Computed values

PbGe$_3$Te$_4$ [Pm-3m] by optB88-vdW (remark: doubtful: it includes the strain energy of another functional's geometry) -> E$_{form}$ -0.15 eV/atom
A15 trimolybdenum silicide [Pm-3n] by hybrid DFT (HSE06) -> E$_{form}$ -0.34 eV/atom; vs experiment: formation enthalpy -125.2 kJ/mol, or -0.3244 eV/atom (single crystal, 298 K)